α-cristobalite SiO₂(101) with a single-silanol density of 4.9 nm⁻², band of the C-C stretch of CH bonded to two C and Ir (mixed with the scissor of CH2 bonded to two C; bend of CH bonded to two C and Ir; one mode per cell) at the reacting site after the step O-H* + Ir(MeCp)(chd) → O-Ir(chd)* + MeCpH (chd = 1,3-cyclohexadiene), 1.6 nm² cell by rev-vdW-DF2 (remark: not checked against measurements; the product may have lower forms) => out-of-plane IR intensity per cell 0.9 km/mol